Simulation summary

Q: What does r2SCAN+rVV10 give for C8H14ClGaN6S2 (P-1)?
A: The E_above_hull is 221 meV atom⁻¹, the cohesive energy is 4.33 eV per atom and the mass density is 1.81 g/cm³.

Q: What does hybrid DFT (HSE06) give for monoclinic NpAg2K2S4 (C2/m)?
A: The calculated smallest direct gap is 1.96 eV.

Q: What does DFT (r2SCAN) give for W8Cr (I4/mmm)?
A: The second-order elastic constant C11 is 542 GPa, the second-order elastic constant C12 is 198 GPa, the second-order elastic constant C13 is 198 GPa, the second-order elastic constant C33 is 541 GPa, the second-order elastic constant C44 is 145 GPa and the second-order elastic constant C66 is 148 GPa.

Q: What does DFT (r2SCAN) give for Ti5In2Sb (I4/mmm)?
A: The intensity reflection coefficient at 450 nm is 50 %, the intensity reflection coefficient at 550 nm is 53 %, the intensity reflection coefficient at 633 nm is 58 % and the intensity reflection coefficient at 650 nm is 58 %.